formula & symmetry & method & heat of formation [eV atom⁻¹] \\
\hline
CuBiNH & R3m, No. 160 & vdW-DF & 0.68 \\
Mo9PtCoCu & P4mm, No. 99 & MACE-MPA-0 (machine-learned potential) & 0.09 \\